Computed values

* product complex of the gas-phase abstraction Ti(CH3)2Cp2 + O → Ti(CH2)(CH3)Cp2 + OH, triplet state: ωB97X-D3(BJ) length of the C–H bond that is cleaved in the reaction 2.06 Å, carbon-hydrogen bond order from Mayer analysis for the bond that the reaction breaks 0.11, O-H bond distance (bond that forms during the reaction) 0.99 Å, MBO of the O–H bond that forms in the reaction 0.90
* a-Ga-Zn-O (cation ratio Ga:Zn = 1:2), Zn atom (neighbours O at 1.87, 1.88 and 1.99 Å; nearest metal Zn at 2.84 Å; 2.83 Å from the defect) at an O vacancy (charge +2; the missing O was bonded to 2 Ga and 1 Zn; nearest metals Zn at 2.8 Å, Ga at 2.9 Å, Ga at 3.0 Å, Zn at 3.0 Å and Ga at 3.3 Å): LAK ΔSCF on r²SCAN geometries (remark: not checked against measurements; a learned potential made the glass; includes a lasting rearrangement of the glass; without the cell's charged background, about 0.2 eV higher per unit of positive charge) Zn 2p core-level shift (CLS) from the mean Zn binding energy in the pristine film 0.73 eV
* gas-phase dissociative electron attachment e⁻ + SbH(iPr)2 → Sb(iPr)2⁻ + H: r²SCAN-D4//ωB97X-D3(BJ) (remark: not checked against measurements) reaction threshold energy from thermochemistry at 0 K 1.73 eV
* regular As-As bond with added H and OH near the interface of Al2O3 on As-terminated In0.5Ga0.5As(001), 1.2 Å inside the In0.5Ga0.5As from interface 1, where its top As-terminated (001) surface meets Al2O3: HISS (remark: one site in one model; a metastable level in HSE06; a lower structure may be missing; the same calculation in HSE06 missed its lab check) ε(-1/-2) − E_VBM, In0.5Ga0.5As 0.36 eV
* alpha-Al2O3 (R-3c), Zn on Al's site next to a vacancy of Al, charge -2, spin 1, about C1 symmetry, nucleus: O with 2 Al at 1.85 to 1.90 Å and 1 Zn at 2.12 Å, 3.25 Å from the atom with the most spin: r²SCAN on HSE06 geometries (remark: in a test radical the isotropic part was over 25% off the all-electron value) isotropic ¹⁷O hyperfine constant A_iso -44.2 MHz, axial component of the ¹⁷O hyperfine tensor, (A∥ − A_iso)/2 -53.2 MHz
* near-interfacial O vacancy in the HfO2/GaAs(001) heterostructure (Ga-terminated substrate), 5.7 Å into the amorphous HfO2 from interface 2, the lower cation-terminated (001) face of GaAs against HfO2, at a site bonded to 3 Hf, Fermi level at the VBM of GaAs, against O2 molecules: DFT (r2SCAN) (remark: one site in one model; includes a wider rearrangement of the stack; the defect moves or rebonds away from this site; a lower structure may be missing; not checked against measurements) defect formation energy E_f for q = +2 2.20 eV
* Ti5Si3 film grown by thermal ALD from successive Ti(CH3)Cl3, SiH4 and H2 exposures, in that order, on Si/Ti-terminated Ti5Si3(0001), doses: 10 Pa for 2 s then 100 Pa for 10 s then 100 Pa for 10 s, with 5 s purges: a mean-field microkinetic model on RPBE//rev-vdW-DF2 (worse than guessing on published processes) (remark: this model missed its lab check; growth from the precursor alone may be false; the model has no sink for the precursor's carbon, so any that stays limits growth; saturation is unsure, as dense layers rebuild the surface; self-limited growth; the amount may depend on the film's assumed reach) net Si GPC at 200 °C 1.1 atoms/nm², net Ti GPC at 200 °C 1.6 atoms/nm²
* adsorbed H2 on Al-terminated Al3Ta(110) carrying 15.8 pre-adsorbed Ta per nm², 1.4 nm² of surface per periodic cell: r²SCAN+rVV10//rev-vdW-DF2 (remark: the same calculation in rev-vdW-DF2 missed its lab check on clean surfaces; an adsorbed state may be short-lived; it may split as it lands; it binds differently on the clean surface) shift in adsorption energy vs. the clean surface (positive if weaker) -0.42 eV